rhombohedral Ce<sub>15</sub>B<sub>8</sub>N<sub>25</sub> [R-3c, #167] | DFT (r2SCAN) | spin moment of Ce 0.61 μB
rock-salt cerium monosulfide | vdW-DF2 | spin moment of Ce 1.07 μB; vs observed: ordered moment 0.57 μB (cubic, for Ce, 4.2 K)
tetragonal cerium tetraboride [P4/mbm, #127] | BLYP | spin moment of Ce 0.00 μB